Calculated properties

Formula  Symmetry  System  Theory  Computed band gap E_g [eV]  experiment
Pd  Fm-3m  +2.25% shear strain between [110] and [001]  DFT-PBEsol  0.00  unstrained Pd (Fm-3m): band gap = 0 eV (a metal, no gap)
bcc Rb  -  pressurized to 3 GPa  DFT (r2SCAN)  0.00  Rb (Im-3m) at ambient pressure: band gap = 0 eV (a metal, no gap)